{"compound": "manganese disulfide", "space_group": "Pa3̄", "method": "LDA", "density of states within about 0.4 eV of the Fermi level [states/eV per atom]": 0.753, "spin polarisation near the Fermi level [%]": -91.96, "largest spin moment on one atom [μB]": 1.045, "expt.": "MnS2 (pyrite, Pa-3): ordered moment = 5 μB (for Mn)"}
{"compound": "Ti₈CN₇", "space_group": "Cmmm", "method": "PBEsol", "density of states within about 0.4 eV of the Fermi level [states/eV per atom]": 0.388}
{"compound": "TaSiC₂", "space_group": "P3m1", "system": "+1.5% biaxial strain parallel to (0001), zero out-of-plane strain", "method": "AM05", "remark": "doubtful", "density of states within about 0.4 eV of the Fermi level [states/eV per atom]": 0.187}
{"compound": "Ta2NbMoSe8", "space_group": "Imm2", "system": "+1.2% biaxial strain in the (010) plane", "method": "r²SCAN+rVV10", "remark": "doubtful", "density of states within about 0.4 eV of the Fermi level [states/eV per atom]": 0.554}
{"compound": "Sb₄SeS", "space_group": "P3̄m1", "system": "lattice parameters set to Bi₄SeS values", "method": "rev-vdW-DF2", "remark": "doubtful", "density of states within about 0.4 eV of the Fermi level [states/eV per atom]": 0.471}
{"compound": "Ta₃NbS₁₀", "space_group": "P4mm", "system": "at a pressure of 1 GPa", "method": "PW91", "density of states within about 0.4 eV of the Fermi level [states/eV per atom]": 0.437}
{"compound": "Pb₃Si₃C₄Ge₂", "space_group": "P3m1", "system": "at a pressure of 20 GPa", "method": "PBE", "density of states within about 0.4 eV of the Fermi level [states/eV per atom]": 0.170}
{"compound": "CoP3", "space_group": "Im-3", "method": "r²SCAN", "remark": "doubtful", "density of states within about 0.4 eV of the Fermi level [states/eV per atom]": 0.038}
{"compound": "TaNbC", "space_group": "P3m1", "system": "50% unlike-species pairs, P3m1 ordering", "method": "PBE", "density of states within about 0.4 eV of the Fermi level [states/eV per atom]": 0.375, "energy relative to the P3m1 order with 40% unlike pairs [meV/atom]": -0.995}
{"compound": "silver antimony telluride", "space_group": "P4₂/mmc", "method": "PBE", "density of states within about 0.4 eV of the Fermi level [states/eV per atom]": 0.463, "energy relative to the P4/mmm structure [meV/atom]": 75.95}
{"compound": "FeCoO2", "space_group": "P2/m", "system": "-2.25% biaxial strain in the (100) plane", "method": "PBEsol", "remark": "doubtful: the average over energy may be far from the value at the Fermi level itself, and can even change the other way", "density of states within about 0.4 eV of the Fermi level [states/eV per atom]": 0.555}
{"compound": "ζ-Mn2N", "space_group": "Pbcn", "system": "+2.4% uniaxial strain along [001]", "method": "r²SCAN", "density of states within about 0.4 eV of the Fermi level [states/eV per atom]": 0.453, "spin polarisation near the Fermi level [%]": -8.61, "largest spin moment on one atom [μB]": 2.636, "expt.": "unstrained Mn2N (orthorhombic, Pbcn): ordered moment = 1.6 μB (for Mn, 120 K)"}
{"compound": "LuSbAs", "space_group": "C2", "method": "PBEsol", "density of states within about 0.4 eV of the Fermi level [states/eV per atom]": 0.277}
{"compound": "Sr₂Cu₃InO₇", "space_group": "Pmmm", "method": "PBEsol", "density of states within about 0.4 eV of the Fermi level [states/eV per atom]": 0.291}
{"compound": "Ti₂SSe₃", "space_group": "P3m1", "method": "r²SCAN+rVV10", "density of states within about 0.4 eV of the Fermi level [states/eV per atom]": 0.249}
{"compound": "HfSn₃Se₈", "space_group": "P4̄m2", "system": "at a pressure of 8 GPa", "method": "PBE", "remark": "doubtful: the average over energy may be far from the value at the Fermi level itself, and can even change the other way", "density of states within about 0.4 eV of the Fermi level [states/eV per atom]": 0.217}
{"compound": "Sn2S3Se", "space_group": "P-3m1", "method": "r²SCAN+D3(BJ)", "density of states within about 0.4 eV of the Fermi level [states/eV per atom]": 0.143}
{"compound": "Cu₂CdSnO₄", "space_group": "P3̄1m", "method": "r²SCAN", "density of states within about 0.4 eV of the Fermi level [states/eV per atom]": 0.137, "energy relative to the P-3m1 order [meV/atom]": -259.9}
{"compound": "Hf₂TaCN₂", "space_group": "Pm", "method": "SCAN", "density of states within about 0.4 eV of the Fermi level [states/eV per atom]": 0.264}
{"compound": "PdAu₄Cu₃Sn₄", "space_group": "C2/m", "method": "LDA", "density of states within about 0.4 eV of the Fermi level [states/eV per atom]": 0.319, "shear modulus (Hill average) [GPa]": 35.22, "Young's modulus (Hill average) [GPa]": 96.63, "Poisson's ratio (Hill average)": 0.372, "longitudinal speed of sound in a polycrystal [km/s]": 3.732, "transverse speed of sound in a polycrystal [km/s]": 1.686}
{"compound": "Hf₂ZrNbO₈", "space_group": "Amm2", "system": "+1% biaxial strain parallel to (010), zero out-of-plane strain", "method": "PBEsol", "remark": "doubtful: the average over energy may be far from the value at the Fermi level itself, and can even change the other way", "density of states within about 0.4 eV of the Fermi level [states/eV per atom]": 0.301}
{"compound": "MgCr₆Al₂GaAs₃", "space_group": "P6̄m2", "system": "biaxial ε_∥ = -1%, (0001) plane", "method": "LDA", "density of states within about 0.4 eV of the Fermi level [states/eV per atom]": 0.716}
{"compound": "MoWO₄", "space_group": "Pc", "system": "lattice parameters set to HfWO₄ values", "method": "r²SCAN", "density of states within about 0.4 eV of the Fermi level [states/eV per atom]": 0.642}
{"compound": "Cu₁₂AlZnBi₂", "space_group": "P6̄m2", "system": "uniaxial strain ε = -1.6% along [112̄0]", "method": "PBEsol", "density of states within about 0.4 eV of the Fermi level [states/eV per atom]": 0.316, "energy relative to the unstrained cell [meV/atom]": 0.682, "uniaxial stress, positive in tension [GPa]": -1.165}